HSE06 hybrid DFT predicts that the Zn_{i} defect in sinoite (Si2ON2) (remark: a lower state may be missing; this method missed its lab check on levels) has an emission width at 300 K (hole capture at charge 0) of 0.69 eV.

GGA-PBEsol predicts that wurtzite Zn0.67Mg0.33O with 8.33% of the anions replaced by Se (relaxed lattice parameters and positions (zero stress), one Zn32Mg16O44Se4 SQS, no configurational averaging) (remark: not checked against measurements) has a static permittivity perpendicular to c (at fixed strain) of 8.71 and a static permittivity along c (at fixed strain) of 10.09.

optB88-vdW//rev-vdW-DF2 predicts that SiO adsorbed on Mo/Si-terminated tetragonal MoSi2(110) (remark: the same calculation in rev-vdW-DF2 missed its lab check on binding energies) has a harmonic free energy of adsorption at 10 Pa (200 °C) of -1.08 eV, a harmonic free energy of adsorption at 10 Pa (300 °C) of -0.82 eV and a harmonic free energy of adsorption at 10 Pa (400 °C) of -0.57 eV.

PBE0-D3(BJ)//ωB97X-D3(BJ) (ωB97X-V for some structures) predicts that the reactant complex of the gas-phase silylation Ni(tmeda)Cl2 + Si2H6 → Ni(tmeda)(SiH3)Cl + SiH3Cl (triplet; tmeda: tetramethylethylenediamine) (remark: not checked against measurements) has an enthalpy at 298 K relative to the separated reactants of -22.1 kJ/mol.

ωB97M-V//ωB97X-D3(BJ) predicts that the gas-phase dissociation Sn(OH)(OiPr) → Sn(OiPr) + OH (remark: not checked against measurements) has a bond dissociation energy at 0 K of 4.08 eV.

r2SCAN meta-GGA gives an O atom (bonded to 1 Ga and 2 Zn; 3.73 Å from the defect) at an O vacancy (charge +2; the missing O was bonded to 2 In and 1 Zn; nearest metals In at 2.2 Å, In at 2.4 Å, Zn at 2.6 Å, Zn at 3.7 Å and Zn at 3.7 Å) in InGaZnO4 in a low-density amorphous state at 5.53 g/cm³ (remark: not checked against measurements; a learned potential made the glass; without the cell's charged background, about 0.2 eV higher per unit of positive charge; with the core hole its sign may differ) an initial-state O 1s binding-energy shift (relative to its element's mean in the defect-free film) of 0.21 eV and an initial-state O 1s binding-energy shift (relative to the same atom without the defect) of 0.24 eV.

r2SCAN ΔSCF on r2SCAN+rVV10 geometries gives an O atom (in CH4GaO; bonded to H and Ga; accepting an H bond from O) of the adsorbed product of the step O-GaMe2* + H2O → O-GaMe(OH)* + CH4 (earlier: GaMe3 binds at O-H and loses Me as CH4) on (101) surface of α-cristobalite SiO2 with a single-silanol density of 4.9 nm⁻² (surface concentration Γ = 0.61 nm⁻²) (remark: its lab check passed, but had no case like this; the product may have lower forms) a core-level O 1s binding energy (from the vacuum level of the adsorbate-free surface, calibrated to one measured line) of 537.70 eV, a core-level O 1s binding-energy shift (relative to the substrate's own line) of -0.27 eV, an initial-state part of the O 1s shift (relative to the substrate's own line) of -0.46 eV and a final-state (screening) part of the O 1s shift (relative to the substrate's own line) of 0.19 eV.

HSE06 hybrid DFT gives the Σ9 (221)[1-10] symmetric tilt grain boundary in diamond-cubic Si (remark: not checked against measurements) a grain boundary energy of 0.212 J/m².

transition-state theory on optB88-vdW//r2SCAN+rVV10 predicts that RuO4 adsorbed on a full inhibitor layer of trimethoxy(propyl)silane (bound by Si(nPr)(OMe)3 → SiC6H15O3* + ½ H2; 1.9 per nm²) on Ru (0001), bare (1.57 nm² supercell) (remark: not checked against measurements; its electronic state is in doubt; with estimated vibrations) has a Arrhenius activation energy of molecular desorption (250 °C) of 3.23 eV, a log10 of the rate constant of molecular desorption in s⁻¹ (150 °C) of -20.8, a log10 of the rate constant of molecular desorption in s⁻¹ (250 °C) of -13.4 and a log10 of the rate constant of molecular desorption in s⁻¹ (350 °C) of -8.4.

B3LYP-D4/C-PCM with no outer waters predicts that aqueous [Co(NCS)(H2O)5]⁺ (octahedral, quartet, ligand bound by 1 N; ligand, in any protonation state: thiocyanate) has a O-H bond length of the most positive H of 0.971 Å, a zero-point energy of 347.2 kJ/mol and a coordination number of Co of 6.

ωB97M-V/SMD//B3LYP-D4 with 12 explicit outer waters plus a DLPNO-CCSD(T) correction found without them gives [In(C2H8N2)(H2O)4]3+ + C2H8N2 = [In(C2H8N2)2(H2O)2]3+ + 2 H2O (aqueous) (ligand, in any protonation state: ethylenediamine) (remark: the same calculation in ωB97M-V/SMD missed its lab check; the method's mean absolute error on like measurements is 2.3 log units; a structure keeps a stray imaginary mode) a log10 of the binding constant at 25 °C of 11.9.

CCSD(T)//PBE0-D3(BJ) gives the gas-phase reaction SiCl3(NHtBu) → SiCl3(NH2) + Me2C=CH2 (remark: not checked against measurements) an activation enthalpy at 298 K (one step) of 280.4 kJ/mol.